{"formula": "unsupported (100) thin film of fluorite-structured CeO2 (Fm-3m) with 6 cation layers", "case": "εxx = εyy = +2%, clean slab", "xc": "r²SCAN+rVV10", "remark": "not checked against measurements; the k-mesh can miss a band edge", "electron affinity (EA) based on the bulk conduction band edge, averaged over the top and bottom surfaces [eV]": 5.39}